{"compound": "β-Si₃N₄", "system": "substitutional C on the Si site, charge -1, spin 1/2, about C1 symmetry, nucleus: Si with 4 N at 1.72 to 1.75 Å, 2.72 Å from the atom with the most spin", "method": "DD-PBE0 on HSE06 geometries", "remark": "this charge is never the stable one", "∫(ρ↑ − ρ↓) dV over the atom's Voronoi cell [electrons]": 0.014}
{"compound": "amorphous InGaZnO4 of low density (4.75 g/cm³)", "system": "In atom (bonded to 5 O; 3.94 Å from the defect) at interstitial H (charge -1; as H on metal; nearest metals Ga at 1.6 Å, Zn at 2.1 Å, Ga at 3.2 Å, Zn at 3.4 Å and In at 3.7 Å)", "method": "r2SCAN", "remark": "not checked against measurements; a learned potential made the glass; usually not the lowest form at this charge; without the cell's charged background, about 0.2 eV higher per unit of positive charge; with the core hole its sign may differ", "initial-state In 1s core-level shift (CLS) from the mean In binding energy in the defect-free film [eV]": -0.87, "initial-state indium 1s core-electron binding energy minus that of the same atom without the defect [eV]": -0.15}
{"compound": "amorphous In-Ga-Zn oxide (In:Ga:Zn = 4:2:3)", "system": "O atom (bonded to 1 In, 1 Ga and 1 Zn; 3.52 Å from the defect) at interstitial H (charge -1; as a hydroxyl; nearest metals Zn at 2.3 Å, Zn at 2.5 Å, Zn at 2.7 Å, In at 2.7 Å and In at 2.8 Å)", "method": "HSE06 on r2SCAN geometries", "remark": "such values missed their lab check; a learned potential made the glass; it may ionize in a larger cell; metals trap two of the electrons, and in HSE06 such forms are almost never as stable as charge +1", "oxygen-17 quadrupolar coupling C_Q [MHz]": 5.35}
{"compound": "gallium zinc oxide (amorphous, 5 Ga per 1 Zn)", "system": "O atom (bonded to 1 Ga and 2 Zn; to 2 Ga and 1 Zn without the defect; 3.67 Å from the defect) at interstitial H (charge -1; as a hydroxyl; nearest metals Ga at 2.3 Å, Ga at 2.4 Å, Ga at 2.4 Å, Ga at 2.9 Å and Ga at 3.0 Å)", "method": "r2SCAN", "remark": "such values missed their lab check; a learned potential made the glass; metals trap two of the electrons, and in HSE06 such forms are almost never as stable as charge +1", "oxygen-17 quadrupolar coupling C_Q [MHz]": 3.55, "EFG asymmetry parameter η": 0.41}
{"compound": "reactant complex of the gas-phase reaction MoO2Br2 + Si(OOH)(OSiH3)3 → MoO2(OOSi(OSiH3)3)Br + HBr", "system": "singlet; second reactant: a molecular model of a hydroperoxide; surface modeled: silica", "method": "r2SCAN-D4//ωB97X-D3(BJ)", "remark": "not checked against measurements", "H_rel (298 K, separated reactants as zero) [kJ mol⁻¹]": -43.7}
{"compound": "indium zinc oxide (amorphous, 1 In per 1 Zn)", "system": "O atom (bonded to 3 In and 1 Zn; 2.43 Å from the defect) at an O vacancy holding two H (charge +2; as one H on metal and a hydroxyl; the missing O was bonded to 4 In; nearest metals In at 2.0 Å, In at 2.1 Å, In at 2.4 Å, In at 2.6 Å and In at 3.5 Å)", "method": "LAK on r2SCAN geometries", "remark": "such values missed their lab check; a learned potential made the glass", "oxygen-17 quadrupolar coupling C_Q [MHz]": 1.60}
{"compound": "gas-phase reaction Ru(CO)5 → Ru(CO)4 + CO", "method": "RPBE//PBE0-D3(BJ)", "remark": "the same calculation in ωB97M-V missed its lab check", "enthalpy change for the reaction at 298 K [kJ mol⁻¹]": 105.9}
{"compound": "a-Al₂O₃ with OH coverage of 7.2 nm⁻²", "system": "surface Al atom (bonded to 4 O, and to Cl of the adsorbate; 1.5 Å below the adsorbate-free surface's top heavy atom) beside reacted SiHCl3 (split into Cl2H2OSi (with OH from the slab, with no bond to the surface) and Cl (on Al)), coverage = 0.90/nm2", "method": "r2SCAN ΔSCF on r2SCAN+rVV10 geometries", "remark": "its lab check passed, but had no case like this; one small patch, and a learned potential made the glass; the surface is metastable, as it has a lower form; other products may be lower", "Al 2p3/2 chemical shift referenced to the substrate's own Al 2p3/2 line [eV]": 0.11, "initial-state contribution to the substrate-referenced aluminum 2p3/2 binding-energy shift [eV]": 0.00, "screening component of the substrate-referenced aluminum 2p3/2 binding-energy shift [eV]": 0.11}
{"compound": "amorphous SiO₂ with 4.1×10¹⁴ OH/cm²", "system": "reaction O-H* + Si2H6 → O-SiH2(SiH3)* + H2, in-plane cell area 1.45 nm²", "method": "HSE06-D3(BJ)//r2SCAN+rVV10", "remark": "not checked against measurements; one patch of a glass that a learned potential made; the slab has a lower form", "energy of the adsorbed products relative to the separated reactants [eV]": -1.08, "ΔE_rxn (separated reactants → separated products) [eV]": -1.02, "ΔE_des (gaseous product) [eV]": 0.06}
{"compound": "bare Ru(0001) slab", "system": "reaction [C5H9O2]* + HfCl4 → Cl* + [C5H9O2]HfCl3* at a full inhibitor layer of pivalic acid (bound by tBuCOOH → C5H9O2* + ½ H2; 3.8 per nm²), in-plane cell area 1.57 nm²", "method": "r2SCAN+rVV10", "q_Bader of the reacting Ru atom at the transition state [e]": 0.09, "q_Bader of the reacting O atom at the transition state [e]": -1.28, "q_Bader of the reacting Hf atom at the transition state [e]": 2.50, "q_Bader of the reacting Cl atom at the transition state [e]": -0.65}
{"compound": "bare Rh(111)", "system": "C atom (in CO; bonded to O, and to 3 Rh of the surface) of the adsorbed product of the step Ru(dmbd)(CO)3 → Ru(dmbd)(CO)2* + CO* (dmbd = 2,3-dimethylbutadiene), coverage 1.01 per nm²", "method": "r2SCAN ΔSCF on r2SCAN+rVV10 geometries", "remark": "not checked against measurements; the product may have lower forms", "C 1s XPS chemical shift vs. C bonded to O and Ru in the free Ru(dmbd)(CO)₃ molecule, corrected by adding the bare surface's work function [eV]": -2.61, "initial-state part of the C 1s shift (relative to C bonded to O and Ru in gaseous Ru(dmbd)(CO)3, after adding the adsorbate-free surface's work function) [eV]": 0.27, "final-state (screening) part of the C 1s shift (relative to C bonded to O and Ru in gaseous Ru(dmbd)(CO)3, after adding the adsorbate-free surface's work function) [eV]": -2.88}
{"compound": "orthorhombic HfO₂", "space_group": "Pca2₁", "system": "oxygen divacancy, charge -1, spin 1/2, on the O site with 4 Hf at a mean 2.18 Å and the O site with 4 Hf at a mean 2.18 Å, about C1 symmetry, nucleus: Hf with 5 O at 2.04 to 2.26 Å, 3.26 Å from the atom with the most spin", "method": "HSE06", "remark": "this charge is never the stable one; the electron may be partly the host's own", "∫(ρ↑ − ρ↓) dV over the atom's Voronoi cell [electrons]": 0.105, "s-projected spin magnetization within the atom's PAW sphere [electrons]": 0.002, "p-orbital spin population in the atom's PAW sphere [electrons]": 0.003, "atomic d spin population ρd (PAW sphere) [electrons]": 0.044}
{"compound": "gas-phase reaction MoO2Br2 + Si(OH)(OSiH3)3 → MoO2(OH)Br + SiBr(OSiH3)3", "system": "second reactant: a molecular model of a lone silanol; surface modeled: silica", "method": "PW6B95-D3(BJ)//ωB97X-D3(BJ)", "remark": "not checked against measurements", "molar reaction enthalpy ΔrH at T = 298 K [kJ mol⁻¹]": 47.8}
{"compound": "bare bixbyite In2O3(111)", "system": "reaction In(HCOO)* + HCOOH(g) → In(HCOO)2* + H* (on O) at a top In atom (originally bonded to 5 O), 1.78 nm² cell", "method": "ωB97M-V//r2SCAN+rVV10", "remark": "not checked against measurements; a state may be metastable", "ΔE of ligand uptake [eV]": -1.48}
{"compound": "Ti(CH₃)* dissociation into Ti(CH₂)* and H* on the Si-terminated C49-TiSi₂(021) surface (a < c < b)", "method": "harmonic transition-state theory on rev-vdW-DF2", "remark": "this method missed its lab check on barriers; the barrier may be too low, as DFT didn't follow the whole path", "log10 of the forward rate constant in s⁻¹ at 200 °C": 4.5, "log10 of the forward rate constant in s⁻¹ at 300 °C": 5.9, "log10 of the forward rate constant in s⁻¹ at 400 °C": 6.9, "lg(k_rev/s⁻¹) at 300 °C, site-normalised, unit coverages": 6.2}
{"compound": "amorphous 1:3:6 indium-gallium-zinc oxide", "system": "O atom (bonded to 2 In and 1 Zn; 3.69 Å from the defect) at an O vacancy (charge 0; the missing O was bonded to 1 In, 1 Ga and 1 Zn; nearest metals Ga at 1.7 Å, In at 1.8 Å, Zn at 2.5 Å, Zn at 3.3 Å and Zn at 3.5 Å)", "method": "LAK on r2SCAN geometries", "remark": "such values missed their lab check; a learned potential made the glass", "oxygen-17 quadrupolar coupling C_Q [MHz]": 4.28}